DFT results

Formula & Symmetry & Theory & Result \\
\hline
C15H15AsMoO3Si & P-1 & HSE06 hybrid DFT & theoretical min. direct gap 2.74 eV; theoretical band gap including spin-orbit coupling 2.73 eV \\
C15H20BrNO3 & P2_1 & HSE06 hybrid DFT & theoretical min. direct gap 4.64 eV; theoretical band gap including spin-orbit coupling 4.61 eV \\
C10H14CoN4O8 & P-1 & HSE06 hybrid DFT & theoretical min. direct gap 3.09 eV \\
Fr3IrH6 & Fm-3m & HSE06 hybrid DFT & theoretical min. direct gap 4.03 eV; theoretical band gap including spin-orbit coupling 3.66 eV; theoretical smallest direct gap including spin–orbit coupling (SOC) 3.66 eV \\